Computed values

| compound | symmetry | case | method | result |
|---|---|---|---|---|
| monoclinic Ta2MoCN2 | Pm | - | DFT (PBEsol) | cell volume per atom 11.2 Å³/atom |
| Ir3Co | - | slab cut parallel to the (100) plane, about 8 Å thick, with Fe for the outermost Co | DFT (PBEsol) | avg. NN distance rNN 2.577 Å; out-of-plane distance between the outermost atoms 5.569 Å; nearest-neighbour distance from a substitution site to the rest of the slab 2.595 Å |
| monoclinic Ag2Au6InSb | C2 | - | PET-OMat-S (machine-learned potential) | cell volume per atom 19.1 Å³/atom |
| SmBi2O4Br | P4/mmm | neutral Br vacancy, 32-atom cell | r2SCAN meta-GGA | electronic DOS in a window of about ±0.4 eV centered on the Fermi energy 0.382 states/eV per atom; spin polarisation near the Fermi level 93.70 %; total magnetization of the cell 20.77 μ_B; largest local spin magnetic moment μ_spin 5.117 μ_B |